DFT results

| Formula | Symmetry | Method | Remark | Heat of formation [eV per atom] |
|---|---|---|---|---|
| Rh₃NiB₂ | C2/m | PET-OMat-S (machine-learned potential) | - | -0.27 |
| La₅IrGa₂ | Pbam | r²SCAN+SOC | doubtful: it includes the strain energy of another functional's geometry | -0.62 |